Ta4Fe5Zn [P4/mmm]
functional: r2SCAN
worst-axis ρ0λ: 199 ×10⁻¹⁶ Ω m²

Sr2CuCrO3S [P4/nmm]
functional: HSE06
calculated electronic band gap: 2.9 eV

RbPuSnSe3 [P21/m]
functional: r2SCAN+rVV10
hole eff. mass (b direction): 0.41 m₀
hole effective mass at 17 degrees from the crystallographic a direction: 25 m₀
hole effective mass at 17° from the normal to the ab plane: 41 m₀

Ca3B2N4 [C2/m]
functional: r2SCAN
energy separation ΔE to the next valence band: 0.33 eV

Rb2HgAuCl6 [C2/m]
functional: r2SCAN+rVV10 shifted to the HSE06 gap
calculated absorption onset relative to the band gap: 0.28 eV
direct absorption onset at α = 10 μm⁻¹: 1.50 eV
direct contribution to the absorption coefficient at 589 nm: 0.00 per μm
ideal solar conversion efficiency of a 0.5 micron thick PV cell without phonon-assisted absorption: 9.2 %

Ti6GaP2 [P-62m]
functional: r2SCAN
⟨V_Bader⟩(Ti): 11.9 Å³
⟨V_Bader⟩(Ga): 21.5 Å³
⟨V_Bader⟩(P): 22.4 Å³

K4Np3VS8 [R-3m]
functional: r2SCAN+rVV10
⟨V_Bader⟩(K): 20.6 Å³
⟨V_Bader⟩(Np): 20.2 Å³
⟨V_Bader⟩(V): 12.7 Å³
⟨V_Bader⟩(S): 31.0 Å³

V2WMo2 [C2/m]
functional: r2SCAN
nearest-neighbour bond length d(V–Mo): 2.64 Å
nearest-neighbour bond length d(W–Mo): 2.66 Å

CsCl-type ZrRu
functional: r2SCAN
real part of the relative permittivity at 633 nm: 4.1
imaginary part of the relative permittivity at 633 nm: 23

ScPd7Ge2 [I4/mmm]
functional: r2SCAN
mean atoms-in-molecules (AIM) charge on Sc: 1.68 e
mean atoms-in-molecules (AIM) charge on Pd: -0.38 e
mean atoms-in-molecules (AIM) charge on Ge: 0.50 e

Ba3Pt2O9 [R-3c]
functional: r2SCAN
magnetisation μ0M: 0.23 T
electron spin polarisation at εF: -100 %

Cs2PuBr6 [Fm-3m]
functional: r2SCAN+U
mean atoms-in-molecules (AIM) charge on Cs: 0.88 e
mean atoms-in-molecules (AIM) charge on Pu: 2.09 e
mean atoms-in-molecules (AIM) charge on Br: -0.64 e

K2CrNp2Se6 [C2/m]
functional: r2SCAN+rVV10
nearest-neighbour bond length d(Cr–Se): 2.61 Å
nearest-neighbour bond length d(Np–Se): 2.86 Å
nearest-neighbour bond length d(K–Se): 3.25 Å

Hf6IrSn [R-3]
functional: r2SCAN
reflectance at a wavelength of 450 nm: 50 %
reflectance at a wavelength of 550 nm: 56 %
reflectance at a wavelength of 633 nm: 56 %
reflectance at a wavelength of 650 nm: 56 %

LiPbSbS3 [P21/m]
functional: r2SCAN shifted to the HSE06 gap
calculated absorption onset relative to the band gap: 0.08 eV
direct absorption onset at α = 10 μm⁻¹: 2.05 eV
direct contribution to the absorption coefficient at 589 nm: 12 per μm
ideal solar conversion efficiency of a 0.5 micron thick PV cell without phonon-assisted absorption: 29.9 %

La2PS [Pmmn]
functional: r2SCAN+rVV10
DOS at the Fermi level: 0.36 per eV per atom